DFT results

PBEsol gives monolayer AlGaS₂Se in the α-In₂Se₃ structure (bottom to top: S-Al-Se-Ga-S) (coherent polarization reversal at fixed lattice, polar form having its fourfold metal below) (remark: not checked against measurements) a polar-to-reversed switching barrier of 1.51 meV per 5-atom cell and a back-switching barrier from the reversed form of 401.22 meV per 5-atom cell.